1. Tc5ZnGa3Si6 in C2: HSE06 calculated bandgap 1.10 eV
2. chalcopyrite cadmium silicon diarsenide in I-42d, start: r²SCAN: G₀W₀@r2SCAN smallest direct quasiparticle gap from G0W0 on top of r2SCAN 1.57 eV, energy of the minimum direct gap above Eg in r²SCAN-based G₀W₀ 0.00 eV [expt.: band gap = 1.51 eV (chalcopyrite)]